{"compound": "RuCo2Ni", "space_group": "R3m", "system": "(11-20) surface, 3.8 Å film", "method": "PET-OMat-S (machine-learned potential)", "surface energy [J/m2]": 2.47}
{"compound": "La2Pd5Zn2", "space_group": "P4/mmm, No. 123", "method": "HSE06", "density of states within about 0.4 eV of the Fermi level [states/eV per atom]": 0.389}
{"compound": "M-type GdO4Ta(110)", "system": "9.6 Å slab", "method": "PBEsol", "net magnetic moment [μB/atom]": 1.17}
{"compound": "GaLaNi2(10-10)", "space_group": "P6_3/mmc, No. 194", "system": "10.8 Å slab", "method": "HSEsol", "work function [eV]": 3.47}
{"compound": "Mo4S7Se", "space_group": "P3m1, No. 156", "system": "v(S)⁰ defect (site 5 of 7), simulation box of 36 atoms", "method": "rev-vdW-DF2", "calculated widest gap near the Fermi level [eV]": 0.270, "calculated gap between filled and empty levels [eV]": 0.270}
{"compound": "Bi2RuZr6", "space_group": "P31m, No. 157", "system": "Ta(Zr) defect (13-fold site), 1-in-18 replacement", "method": "PBEsol", "substitution energy [eV]": 1.41}
{"compound": "MgNiO3(001)", "space_group": "Pnma, No. 62", "system": "9.7 Å slab", "method": "HSE06", "electron affinity [eV]": 5.93}
{"compound": "AsSSc2(11-20)", "space_group": "R-3m, No. 166", "system": "7.5 Å slab", "method": "r2SCAN", "work function [eV]": 3.53}
{"compound": "Ge2NbTa2(100)", "space_group": "P4/mbm, No. 127", "system": "10.2 Å slab", "method": "r2SCAN", "surface energy [J/m2]": 2.18}
{"compound": "AlCa2Ga", "space_group": "Cmcm, No. 63", "system": "In(Al) defect, 1-in-8 replacement", "method": "r2SCAN", "density of states within about 0.4 eV of the Fermi level [states/eV per atom]": 0.561}
{"compound": "Mg8AuAl2", "space_group": "Immm", "system": "neutral Au vacancy, 44-atom cell, from the pure elements", "method": "r2SCAN", "formation energy [eV]": 2.22}
{"compound": "In2NbSe6Ta2(10-11)", "space_group": "R32, No. 155", "system": "5.1 Å slab", "method": "HSE06", "remark": "doubtful: it includes the strain energy of another functional's geometry", "surface energy [J/m2]": 0.74}
{"compound": "FrO3Sb", "space_group": "P-1, No. 2", "system": "v(Sb)⁰ defect, simulation box of 30 atoms", "method": "r2SCAN", "remark": "doubtful: the cell isn't fully relaxed", "net spin moment of the cell [μB]": 5, "largest spin moment on one atom [μB]": 0.738}
{"compound": "BaHf2O6Pb", "space_group": "Imm2, No. 44", "method": "PBEsol", "mean electron effective mass [m_e]": 0.40}
{"compound": "Cl6Cs2PbPd", "space_group": "Fm-3m, No. 225", "method": "rev-vdW-DF2", "density of states within about 0.4 eV of the Fermi level [states/eV per atom]": 0.368}
{"compound": "Co2Mo(001)", "space_group": "Cmcm, No. 63", "system": "6.1 Å slab", "method": "WC", "work function [eV]": 4.75}
{"compound": "AuS2Sb2", "space_group": "P2_1/m, No. 11", "system": "free-standing 2D crystal, 2 monolayers", "method": "rVV10", "remark": "doubtful", "work function [eV]": 5.33}
{"compound": "C6Nb2Sc3Ta", "space_group": "C2/m, No. 12", "method": "HSE06", "density of states within about 0.4 eV of the Fermi level [states/eV per atom]": 0.108}
{"compound": "BrCl3Cs4", "space_group": "Pm-3m, No. 221", "system": "v(Cl)⁰ defect, simulation box of 32 atoms", "method": "LDA", "remark": "doubtful: the moment doesn't fit the electron count, so bands are partly filled on this k-mesh", "net spin moment of the cell [μB]": 0.750, "largest spin moment on one atom [μB]": 0.083}
{"compound": "Ge11Sn", "space_group": "R3, No. 146", "system": "P(Ge) defect (site 2 of 7), 1-in-44 replacement", "method": "HISS", "density of states within about 0.4 eV of the Fermi level [states/eV per atom]": 0.145}
{"compound": "CaPt2AuO6", "space_group": "C2/m", "method": "HSE06", "density of states within about 0.4 eV of the Fermi level [states/eV per atom]": 0.189}
{"compound": "Ag4Sr(100)", "space_group": "I4/mmm, No. 139", "system": "6.4 Å slab", "method": "LDA", "work function [eV]": 3.85}
{"compound": "BeHg3Te4", "space_group": "I-42m", "method": "MACE-MPA-0 (machine-learned potential)", "formation energy [eV/atom]": -0.22}
{"compound": "BiBr2LaO2", "space_group": "P4mm, No. 99", "method": "rev-vdW-DF2", "volume [Å³/atom]": 21.0}